{"compound": "Ge₃As₂P", "space_group": "C2/m, No. 12", "system": "2D slab, layer count 1", "method": "r2SCAN+D3(BJ)", "remark": "doubtful", "average electron effective mass [m_e]": 0.26}
{"compound": "La₂MnZnN", "space_group": "P4/mmm, No. 123", "method": "PBEsol+DMFT", "maximum long-time d-shell magnetic moment in the paramagnetic phase [μB]": 3.465, "largest instantaneous d-electron local moment [μB]": 3.653}
{"compound": "cubic calcium fluoride", "system": "lead dopant on a calcium site, 1/16 substitution", "method": "DFT-HSE06", "cell parameter a [angstrom]": 5.500, "mean distance between the dopant and its 8 nearest neighbours [angstrom]": 2.503, "volume change per atom [%]": 1.812}
{"compound": "Co₂Pt₃Ni₄ (100) surface", "space_group": "C2/m, No. 12", "system": "thickness t = 10.4 Å", "method": "r2SCAN+rVV10", "magnetic moment [μB per atom]": 1.0}
{"compound": "Pd₄As (001) surface", "space_group": "P4̄2₁c, No. 114", "system": "thickness t = 11.3 Å", "method": "DFT-r2SCAN", "mean distance to the closest neighbouring atom [angstrom]": 2.434, "height difference between the highest and lowest nuclei in the film [angstrom]": 10.01, "minimum distance between any two atoms [angstrom]": 2.386}
{"compound": "Sc₂BiTe", "space_group": "C2/m, No. 12", "method": "DFT-r2SCAN", "cell parameter a [angstrom]": 7.290, "b [angstrom]": 4.209, "c lattice constant [angstrom]": 7.286, "theoretical density [g/cm^3]": 6.719, "mean distance to the closest neighbouring atom [angstrom]": 2.970, "mean bond length at the Te site for 6-fold coordination [angstrom]": 2.986}
{"compound": "TiMoAl2", "space_group": "Imm2", "system": "(010) surface, 10.5 Å film", "method": "optB88-vdW", "DOS near E_F (about ±0.2 eV) [states/eV per atom]": 0.689}
{"compound": "Ta₂AlC MAX phase", "system": "titanium dopant on a tantalum site, 1/16 substitution", "method": "DFT-HSE06", "DOS near E_F (about ±0.4 eV) [states/eV per atom]": 0.250}